DFT results

SiHBr3_ads on molybdenum (110) | detailed balance with unit sticking on optB88-vdW//rev-vdW-DF2 (remark: the same calculation in rev-vdW-DF2 missed its lab check on binding energies; some starts fell apart, so it may be short-lived) | log10 k_des(200 °C) in s⁻¹: 5.8 | log10 k_des(300 °C) in s⁻¹: 7.6 | log10 k_des(400 °C) in s⁻¹: 8.8
cyclic fragment cyclo[CH2CH2CH2CH2CH2] on the Si-terminated PtSi(011) slab (cell axes b < a < c) | detailed balance with unit sticking on r²SCAN+rVV10//rev-vdW-DF2 (remark: the same calculation in rev-vdW-DF2 missed its lab check on binding energies) | log10 k_des(200 °C) in s⁻¹: 11.2 | log10 k_des(300 °C) in s⁻¹: 11.9 | log10 k_des(400 °C) in s⁻¹: 12.4
adsorbed MoOI on Si-terminated Mo3Si(110) | detailed balance with unit sticking on rev-vdW-DF2 (remark: this method missed its lab check on binding energies) | log10 k_des(200 °C) in s⁻¹: -39.2 | log10 k_des(300 °C) in s⁻¹: -29.1 | log10 k_des(400 °C) in s⁻¹: -22.1
CH3NH2* on the Ni-terminated δ-Ni2Si(100) surface (axes b < a < c) | detailed balance with unit sticking on RPBE//rev-vdW-DF2 (remark: the same calculation in rev-vdW-DF2 missed its lab check on binding energies) | log10 k_des(200 °C) in s⁻¹: 8.2 | log10 k_des(300 °C) in s⁻¹: 9.6 | log10 k_des(400 °C) in s⁻¹: 10.5
PF3 adspecies on the Si termination of tetragonal MoSi2(112) | detailed balance with unit sticking on r²SCAN+rVV10//rev-vdW-DF2 (remark: the same calculation in rev-vdW-DF2 missed its lab check on binding energies) | log10 k_des(200 °C) in s⁻¹: 11.4 | log10 k_des(300 °C) in s⁻¹: 12.3 | log10 k_des(400 °C) in s⁻¹: 12.9
NH3 adsorbed on Al-terminated RuAl(100) | detailed balance with unit sticking on r²SCAN+rVV10//rev-vdW-DF2 (remark: the same calculation in rev-vdW-DF2 missed its lab check on binding energies) | log10 k_des(200 °C) in s⁻¹: 5.5 | log10 k_des(300 °C) in s⁻¹: 7.2 | log10 k_des(400 °C) in s⁻¹: 8.3
CH3 adsorbed on Rh(211) | detailed balance with unit sticking on optB88-vdW//rev-vdW-DF2 (remark: the same calculation in rev-vdW-DF2 missed its lab check on binding energies) | log10 k_des(200 °C) in s⁻¹: -7.9 | log10 k_des(300 °C) in s⁻¹: -3.7 | log10 k_des(400 °C) in s⁻¹: -0.8
CH3CHCHC(CH3)O adsorbate on the aluminum-terminated (001) face of θ-CuAl2 | detailed balance with unit sticking on optB88-vdW//rev-vdW-DF2 (remark: the same calculation in rev-vdW-DF2 missed its lab check on binding energies) | log10 k_des(200 °C) in s⁻¹: -6.7 | log10 k_des(300 °C) in s⁻¹: -2.2 | log10 k_des(400 °C) in s⁻¹: 0.9
adsorbed SiCl3F on Si-terminated NiSi2(111) | detailed balance with unit sticking on r²SCAN+rVV10//rev-vdW-DF2 (remark: the same calculation in rev-vdW-DF2 missed its lab check on binding energies) | log10 k_des(200 °C) in s⁻¹: 12.4 | log10 k_des(300 °C) in s⁻¹: 12.9 | log10 k_des(400 °C) in s⁻¹: 13.3
RuO2 adsorbed on Ru(10-15) | detailed balance with unit sticking on optB88-vdW//rev-vdW-DF2 (remark: the same calculation in rev-vdW-DF2 missed its lab check on binding energies) | log10 k_des(200 °C) in s⁻¹: -49.9 | log10 k_des(300 °C) in s⁻¹: -38.1 | log10 k_des(400 °C) in s⁻¹: -29.9
SiI3OC(CH3)(CHC(CH3)(O)) adsorbed on Si-terminated CoSi2(111) | detailed balance with unit sticking on rev-vdW-DF2 (remark: this method missed its lab check on binding energies; a lower, chelated state may have been missed) | log10 k_des(200 °C) in s⁻¹: 5.9 | log10 k_des(300 °C) in s⁻¹: 8.4 | log10 k_des(400 °C) in s⁻¹: 10.1
CH2CHI_ads on iridium (111) | detailed balance with unit sticking on RPBE//rev-vdW-DF2 (remark: the same calculation in rev-vdW-DF2 missed its lab check on binding energies; some starts fell apart, so it may be short-lived) | log10 k_des(200 °C) in s⁻¹: 11.3 | log10 k_des(300 °C) in s⁻¹: 12.4 | log10 k_des(400 °C) in s⁻¹: 13.1
cyclo[C(CCH2)CHCHCHCH] adsorbed on RuSi(110) (CsCl structure) with mixed Ru/Si termination | detailed balance with unit sticking on r²SCAN+rVV10//rev-vdW-DF2 (remark: the same calculation in rev-vdW-DF2 missed its lab check on binding energies) | log10 k_des(200 °C) in s⁻¹: -10.1 | log10 k_des(300 °C) in s⁻¹: -4.8 | log10 k_des(400 °C) in s⁻¹: -1.2
Cu(P(CH3)3)Cp adsorbed on Cu(111) | detailed balance with unit sticking on optB88-vdW//rev-vdW-DF2 (remark: the same calculation in rev-vdW-DF2 missed its lab check on binding energies) | log10 k_des(200 °C) in s⁻¹: 3.1 | log10 k_des(300 °C) in s⁻¹: 5.6 | log10 k_des(400 °C) in s⁻¹: 7.3
CpH adsorbed on Si-terminated TaSi2(10-12) | detailed balance with unit sticking on r²SCAN+rVV10//rev-vdW-DF2 (remark: the same calculation in rev-vdW-DF2 missed its lab check on binding energies) | log10 k_des(200 °C) in s⁻¹: 2.9 | log10 k_des(300 °C) in s⁻¹: 5.6 | log10 k_des(400 °C) in s⁻¹: 7.4
SiCl3OC(CH3)(CHC(CH3)(O)) adsorbed on Si-terminated MnP-type RhSi(011) (axes b < a < c) | detailed balance with unit sticking on rev-vdW-DF2 (remark: this method missed its lab check on binding energies; a lower, chelated state may have been missed) | log10 k_des(200 °C) in s⁻¹: -2.6 | log10 k_des(300 °C) in s⁻¹: 1.2 | log10 k_des(400 °C) in s⁻¹: 3.8
AlHF2 on Al/Ir-terminated IrAl(110) | detailed balance with unit sticking on optB88-vdW//rev-vdW-DF2 (remark: the same calculation in rev-vdW-DF2 missed its lab check on binding energies; a bond is so stretched that an adsorbate may be little more than its pieces) | log10 k_des(200 °C) in s⁻¹: -13.8 | log10 k_des(300 °C) in s⁻¹: -8.4 | log10 k_des(400 °C) in s⁻¹: -4.7
Al(C2H5)2Cl adsorbed at the Al-terminated γ-TiAl(110) surface | detailed balance with unit sticking on optB88-vdW//rev-vdW-DF2 (remark: the same calculation in rev-vdW-DF2 missed its lab check on binding energies; some starts fell apart, so it may be short-lived) | log10 k_des(200 °C) in s⁻¹: 3.1 | log10 k_des(300 °C) in s⁻¹: 5.7 | log10 k_des(400 °C) in s⁻¹: 7.5
cyclic CH2CH2CH2CHCH adsorbed on the W(110) surface | detailed balance with unit sticking on optB88-vdW//rev-vdW-DF2 (remark: the same calculation in rev-vdW-DF2 missed its lab check on binding energies) | log10 k_des(200 °C) in s⁻¹: -1.3 | log10 k_des(300 °C) in s⁻¹: 2.1 | log10 k_des(400 °C) in s⁻¹: 4.4
CH3 on Al/Ni-terminated NiAl(110) | detailed balance with unit sticking on RPBE//rev-vdW-DF2 (remark: the same calculation in rev-vdW-DF2 missed its lab check on binding energies) | log10 k_des(200 °C) in s⁻¹: 5.5 | log10 k_des(300 °C) in s⁻¹: 7.4 | log10 k_des(400 °C) in s⁻¹: 8.7
HCHO on Al/Sc-terminated Al3Sc(111) | detailed balance with unit sticking on r²SCAN+rVV10//rev-vdW-DF2 (remark: the same calculation in rev-vdW-DF2 missed its lab check on binding energies) | log10 k_des(200 °C) in s⁻¹: -7.7 | log10 k_des(300 °C) in s⁻¹: -3.4 | log10 k_des(400 °C) in s⁻¹: -0.3
CH3CCH adsorbed on Si-terminated Mo5Si3(110) | detailed balance with unit sticking on rev-vdW-DF2 (remark: this method missed its lab check on binding energies) | log10 k_des(200 °C) in s⁻¹: -9.5 | log10 k_des(300 °C) in s⁻¹: -4.8 | log10 k_des(400 °C) in s⁻¹: -1.4
cod adsorbed on Si-terminated IrSi(011) (axes b < a < c), cod: 1,5-cyclooctadiene | detailed balance with unit sticking on optB88-vdW//rev-vdW-DF2 (remark: the same calculation in rev-vdW-DF2 missed its lab check on binding energies) | log10 k_des(200 °C) in s⁻¹: 2.5 | log10 k_des(300 °C) in s⁻¹: 5.5 | log10 k_des(400 °C) in s⁻¹: 7.6
CH3CHCH2 on Si-terminated C54-TiSi2(111) | detailed balance with unit sticking on r²SCAN+rVV10//rev-vdW-DF2 (remark: the same calculation in rev-vdW-DF2 missed its lab check on binding energies) | log10 k_des(200 °C) in s⁻¹: 9.5 | log10 k_des(300 °C) in s⁻¹: 11.0 | log10 k_des(400 °C) in s⁻¹: 12.0
SiF3N(CH3)2 on Ni/Si-terminated NiSi(111) | detailed balance with unit sticking on rev-vdW-DF2 (remark: this method missed its lab check on binding energies) | log10 k_des(200 °C) in s⁻¹: 11.8 | log10 k_des(300 °C) in s⁻¹: 12.8 | log10 k_des(400 °C) in s⁻¹: 13.5
adsorbed I2 on Al-terminated Al3Ta(110) | detailed balance with unit sticking on r²SCAN+rVV10//rev-vdW-DF2 (remark: the same calculation in rev-vdW-DF2 missed its lab check on binding energies; some starts fell apart, so it may be short-lived) | log10 k_des(200 °C) in s⁻¹: 0.0 | log10 k_des(300 °C) in s⁻¹: 2.6 | log10 k_des(400 °C) in s⁻¹: 4.4
SiF3N(CH3)2/HfSi(210) (Si termination, lattice parameters b < c < a) | detailed balance with unit sticking on optB88-vdW//rev-vdW-DF2 (remark: the same calculation in rev-vdW-DF2 missed its lab check on binding energies) | log10 k_des(200 °C) in s⁻¹: 8.0 | log10 k_des(300 °C) in s⁻¹: 9.7 | log10 k_des(400 °C) in s⁻¹: 10.9
Ni(dmap)2 adsorbed on Ni(111), dmap: 1-dimethylamino-2-propoxide | detailed balance with unit sticking on r²SCAN+rVV10//rev-vdW-DF2 (remark: the same calculation in rev-vdW-DF2 missed its lab check on binding energies) | log10 k_des(200 °C) in s⁻¹: -13.4 | log10 k_des(300 °C) in s⁻¹: -7.9 | log10 k_des(400 °C) in s⁻¹: -4.1
WBr3 adspecies on the Si termination of tetragonal WSi2(112) | detailed balance with unit sticking on rev-vdW-DF2 (remark: this method missed its lab check on binding energies) | log10 k_des(200 °C) in s⁻¹: -40.9 | log10 k_des(300 °C) in s⁻¹: -30.6 | log10 k_des(400 °C) in s⁻¹: -23.4